Calculated properties

At the PBEsol on r²SCAN geometries level, a PKA on the Sb sublattice of Sb2Te3 (tetradymite structure, PKA bonded to 6 Te, 140-atom supercell at 0 K, r2SCAN+rVV10 lattice, recoil about 3° off a bond axis, pointing away from that neighbour, 3° from the nearest bond direction, 127° from the c axis, impact parameter 0.2 Å with the Te atom 3.2 Å ahead, single trajectory at 22.6 eV recoil energy) (remark: not checked against measurements) shows a total formation energy of the relaxed residual defects of 2.55 eV.

At the RPBE on r²SCAN geometries level, a PKA on the W sublattice of WS2 (2H, PKA with 6 S neighbours, 150 atoms, T = 0 K, r2SCAN+rVV10 lattice, direction [1 -0.71 -0.29 -0.73], 24° from the closest bond vector, passing 1.0 Å from the S atom 2.2 Å ahead, one run with E_PKA = 18.8 eV) (remark: not checked against measurements) shows a total formation energy of the relaxed residual defects of 9.42 eV.

At the PBEsol on r²SCAN geometries level, a PKA on the O sublattice of InGaZnO4 (layered Ga/Zn-ordered structure (b < a < c), PKA bonded to 2 Ga and 2 Zn, 182-atom supercell at 0 K, recoil along [0.39 -1 -0.17], 62° from aiming at a bonded neighbour, passing 0.5 Å from the O atom 4.2 Å ahead, one trajectory after a 14.3 eV recoil) (remark: not checked against measurements) shows a total formation energy of the relaxed residual defects of 5.50 eV.